Calculated properties

Formula & Symmetry & Case & Method & Remark & Result \\
\hline
zinc-blende InP & #216 & H$_\text{i}$, -1 charge state, 1 × 10²⁰ defects per cm³, at 300 K within the relaxation time approximation, excluding scattering by free carriers & r²SCAN + T-matrix and Boltzmann transport & this method missed its lab check on dopants that give free carriers; the defect's scattering is probably a little low; rough, as an atom is too loosely held to be harmonic & phonon frequency at 50% cumulative lattice thermal conductivity 1.8 THz; phonon mean-free-path threshold below which 50% of heat conduction occurs 140 nm \\
gas-phase reaction [GaF]2 → 2 GaF & - & - & CCSD(T)//PBE0-D3(BJ) & - & 298 K dissociation enthalpy 85.9 kJ mol⁻¹ \\
isolated slab with 12 metal-atom layers built from bulk P21/c ZrO$_{2}$ in the (101) orientation & - & clean slab & r²SCAN+rVV10 & the same calculation in HSE06 missed its lab check; the k-mesh can miss a band edge & IP (bulk VBM, average of both sides) 6.17 eV \\
amorphous oxide of In and Zn in the atomic ratio 2:1 & - & In atom (bonded to 5 O; 3.99 Å from the defect) at an O vacancy holding one H (charge -1; as H on metal; the missing O was bonded to 3 In and 1 Zn; nearest metals Zn at 1.8 Å, In at 1.8 Å, In at 2.2 Å, Zn at 2.9 Å and In at 3.2 Å) & DFT (r2SCAN) & not checked against measurements; a learned potential made the glass; it may ionize in a larger cell; metals trap two of the electrons, and in HSE06 such forms are almost never as stable as charge +1; without the cell's charged background, about 0.2 eV higher per unit of positive charge; with the core hole its sign may differ & initial-state In 1s binding energy relative to the average for indium in the defect-free film -0.16 eV; initial-state contribution to the In 1s binding energy shift, referenced to the same atom with no defect present 0.09 eV \\